1. Hf2Ta3Nb2C7 [I4mm], B substituting for C (site 6 of 7), 7.14% B: GGA-PBEsol density of electronic states g(E) within roughly 0.4 eV on either side of the Fermi level 0.300 states/eV per atom
2. Ti4Au4Al3In [Imm2]: SG4 volume per atom 16.5 Å^3/atom